Simulation summary

MoTa3O8 (No. 8) | PBE | average Ta nearest-neighbor distance: 1.893 Å